First-principles data

tetragonal PbHgS2 [No. 115]; PET-OMat-S (machine-learned potential) (remark: doubtful: the cell is unstable against strain in DFT); C11: 51.28 GPa; C12: 31.43 GPa; C13: 37.85 GPa; C33: 49.49 GPa; C44: -13.62 GPa
Hg2SSe [P3m1], -2.25% biaxial strain in the (0001) plane, other dimensions held; Stillinger-Weber (force field); elastic strain energy: 11.89 meV per atom; avg. in-plane stress (+ = tension): -3.314 GPa